formula & symmetry & case & theory & remark & result \\
\hline
CaTiAu$_{2}$Sn$_{2}$ & I-42d & - & DFT (r2SCAN) & - & D$_{calc}$ 8.69 g/cm3; energy above the lowest-energy combination of other phases 4 meV per atom; cohesive energy E$_{c}$ 3.94 eV atom⁻¹ \\
Pb$_{7}$Mn$_{2}$Si$_{6}$O$_{21}$ & R-3 & temperature: 300 & DFT (r2SCAN) & - & four-phonon scattering rate of heat-carrying phonons normalized to their total rate at 300 K (Boltzmann equation, r2SCAN functional) 17.4 %; phonon mean free path at which the normalized cumulative κ$_{L}$ reaches 0.5 (BTE with r2SCAN, T = 300 K) 18.7 nm \\
Ba$_{2}$Sr$_{4}$Er$_{3}$Nb$_{3}$O$_{18}$ & C2/m & - & r2SCAN+rVV10 & 4f moments left out & magnetic moment per atom 0.0 Bohr magnetons per atom \\
MnPd$_{2}$ & Immm & - & DFT (r2SCAN) & - & G 52 GPa; E 140 GPa \\
Dy3GaO6 & Cmc21 & - & DFT (r2SCAN) & 4f moments left out & magnetic moment per atom 0.0 Bohr magnetons per atom \\
Ge$_{2}$As$_{2}$Se & Cmc2$_{1}$ & - & hybrid DFT (HSE06) & - & computed energy band gap 0.7 eV \\
YTe3 & Cmcm & - & r2SCAN+rVV10 & - & transport spin polarization (negative if minority spins dominate) 0.00 %; root mean square Fermi velocity 14.60 10⁵ m/s; minimum plasma energy ħω_p over all directions 0.62 eV; bulk resistivity times mean free path, ρ$_{0λ}$ 20.6 10⁻¹⁶ Ω m²; ρλ along the best axis 13.4 10⁻¹⁶ Ω m²; largest principal plasma frequency 7.43 eV \\
LiBiSe2 & R-3m & - & r2SCAN+rVV10 & - & computed energy band gap 1.3 eV \\
Tl$_{2}$CuAuO$_{2}$(010) surface & F222 & - & r2SCAN+U & - & surface energy 0.2 J/m² \\
AlTi4N5 & P3m1 & - & DFT (r2SCAN) & - & V/N 10 Å³/atom \\
Pb$_{4}$Ti$_{3}$GeO$_{12}$ & I4mm & - & DFT (r2SCAN) & - & bulk modulus 83 GPa \\
Ni$_{5}$O$_{8}$ & R-3m & - & r2SCAN+U & - & magnetic moment per atom 0.0 Bohr magnetons per atom \\